DFT-PBEsol predicts that Ca3Ag2Ge4 (space group C2/m) (remark: without LO-TO splitting) has a highest phonon wavenumber at q = 0 (without LO–TO splitting) of 224 cm-1.